{"formula": "BaSi2B2O8", "sg": "Pnma", "case": "(201) surface", "xc": "r²SCAN", "E_surf [J/m²]": 0.8}
{"formula": "hexagonal LiBa₃SiTe₄I₃ (101̄0) surface", "sg": "#173", "xc": "r²SCAN", "E_surf [J/m²]": 0.2}
{"formula": "cubic Rb₂NaYH₆", "sg": "#225", "xc": "HSE", "calculated direct band gap [eV]": 4.14, "calculated band gap with SOC [eV]": 3.84}
{"formula": "orthorhombic ZnGaO(BO₃)", "sg": "#62", "xc": "r²SCAN", "mass density [g/cm³]": 5.25, "energy relative to competing phases [meV per atom]": 52, "E_coh per atom [eV atom⁻¹]": 5.26}